Simulation summary

With r2SCAN meta-GGA, we obtain for monoclinic VCrNi10 in C2/m (remark: doubtful) an excess enthalpy over a mechanical mixture of Cmmm CrNi5 and Cmmm VNi5 of -1.344 meV/atom, a polycrystalline Poisson's ratio ν (Hill average) of 0.284, an aggregate compressional wave velocity VP of 6.243 km s⁻¹, a transverse wave speed cT in a polycrystalline solid of 3.431 km s⁻¹ and a θD^el of 514.9 K.